Calculated properties

| Formula | System | Theory | Remark | Maximum cross-section σ_max of the 1st of 4 O K-edge absorption peaks [Mb] | σ_abs at O K-edge peak 2 of 4 [Mb] | O K-edge XANES intensity at the top of peak 3 of 4 (as a cross section) [Mb] | O K-edge XAS peak cross-section (peak 4 of 4) [Mb] |
|---|---|---|---|---|---|---|---|
| reduced-density amorphous InGaZnO4 (ρ = 4.75 g cm⁻³) | O atom (neighbours Zn at 1.83 Å (which has 3 O), Ga at 1.88 Å (4 O), In at 2.08 Å (4 O); 3.21 Å from the defect) at an O vacancy (charge +2; the missing O was bonded to 2 In and 1 Zn; nearest metals Zn at 2.4 Å, Zn at 2.8 Å, In at 2.9 Å, Ga at 3.9 Å and Zn at 4.0 Å), 1 eV broadening, energy scale calibrated to ZnO's measured peak | LAK with a full core hole on r²SCAN geometries | not checked against measurements; a learned potential made the glass; includes a lasting rearrangement of the glass | 0.77 | 0.87 | 0.51 | 0.44 |